Task: estimate the mBJ result for RbAlHf2O6 (space group P4/mmm).
Answer: mean electron effective mass 0.63 electron masses